DFT results

- wurtzite GaN (P63mc), As on N's site next to Zn on Ga's site, charge 0, spin 1/2, about Cs symmetry, nucleus: N with 3 Ga at 1.92 to 1.93 Å and 1 Zn at 1.96 Å, 3.25 Å from the atom with the most spin, mean of 2 alike: PBEsol on HSE06 geometries isotropic ¹⁴N hfcc 5.53 MHz, nitrogen-14 anisotropic hyperfine parameter (A∥ − a)/2 3.77 MHz, e²Qq/h (¹⁴N) -0.66 MHz, integrated spin magnetization in the atom's Voronoi volume 0.074 electrons
- c-BN, defect pair of a vacancy on the N sublattice and substitutional Mg on the B site, charge -1, spin 1/2, about Cs symmetry, nucleus: N with 4 B at 1.55 to 1.57 Å, 3.85 Å from the atom with the most spin, mean of 2 alike: DD-PBE0 on HSE06 geometries isotropic ¹⁴N hfcc 2.95 MHz, nitrogen-14 anisotropic hyperfine parameter (A∥ − a)/2 0.36 MHz, e²Qq/h (¹⁴N) -0.12 MHz, integrated spin magnetization in the atom's Voronoi volume 0.006 electrons
- wurtzite AlN, defect pair of substitutional S on the N site and substitutional Be on the Al site, charge +1, spin 1/2, about Cs symmetry, nucleus: N with 3 Al at 1.90 Å, with the most spin: PBEsol on HSE06 geometries isotropic ¹⁴N hfcc 14.8 MHz, nitrogen-14 anisotropic hyperfine parameter (A∥ − a)/2 26.6 MHz, e²Qq/h (¹⁴N) 4.37 MHz, integrated spin magnetization in the atom's Voronoi volume 0.577 electrons
- sinoite (Si$_{2}$N$_{2}$O), substitutional Co on the Si site, charge -1, spin 2, about C1 symmetry, nucleus: N with 2 Si at 1.68 Å and 1 Co at 1.88 Å, 1.88 Å from the atom with the most spin, mean of 2 alike: DD-PBE0 on HSE06 geometries isotropic ¹⁴N hfcc 8.29 MHz, nitrogen-14 anisotropic hyperfine parameter (A∥ − a)/2 -1.19 MHz, e²Qq/h (¹⁴N) -1.37 MHz, integrated spin magnetization in the atom's Voronoi volume 0.173 electrons